[DFT-r2SCAN] Zr2Co3Ni in R-3m: E_f = -0.26 eV per atom
[r2SCAN+rVV10] MgTi2O2(PO4)2 in P21/c, no. 14: E_f = -2.97 eV per atom
[DFT-r2SCAN] Zr3Zn in P4/mmm, no. 123: E_f = -0.13 eV per atom
[DFT-r2SCAN] Ca2Pd4As3 in I-4m2: E_f = -0.86 eV per atom